Computed values

compound; space group; system; expt.; method; remark; result
rhombohedral Bi2F4S; No. 166; -; -; HSE06+D3; -; atomic volume 14.6 Å³ per atom
monoclinic La2O7Ti2; No. 4; -; static permittivity 50 (ceramic); r2SCANh; -; static k value 57.5
cubic AgTe; No. 225; (111) surface; -; r2SCAN+rVV10; -; vacuum work function 5.17 eV
tetragonal AgCdSc; No. 107; (103) surface; -; r2SCAN+rVV10; -; surface formation energy 1.31 J/m2
CaNiCuP2; P4/nmm; -; -; DFT-r2SCAN; -; resistivity ρ at 300 K 29.5 μΩ-cm
B-type O3Sc2; No. 12; -; -; DD-RSH-CAM; -; calculated lowest direct band-to-band transition energy minus band gap in DD-RSH-CAM 0.29 eV
HfNbO3N; P21; -; -; DFT-r2SCAN; -; compression modulus 224 GPa
monoclinic AlF4Li; No. 14; -; -; a learned potential, on a structure that the potential relaxed and DFT didn't; -; "mean atomic volume of the structure optimised with a machine-learned potential and not with DFT 9.53 Å³ per atom; energy of formation ΔE_f from a machine-learned interatomic potential at the geometry optimized with that potential rather than DFT -3.694 eV/atom; ML-potential decomposition energy (negative if stable, structure relaxed by the potential and not by DFT) 12 meV atom⁻¹"
monoclinic Al2GaOsReSi; No. 5; (110) surface; -; DFT-r2SCAN; may be polar; surface formation energy 2.20 J/m2
hexagonal BaBiNa; No. 189; -; -; r2SCAN+rVV10; -; "rigidity modulus 19 GPa; elastic modulus (E) 46 GPa"
InSnTaO6; P42nm; (210) surface; -; DFT-r2SCAN; -; surface formation energy 1.44 J/m2
hexagonal BiO19Ta7; No. 188; -; -; r2SCANh; without LO-TO splitting; highest Γ-point phonon frequency 1009 cm-1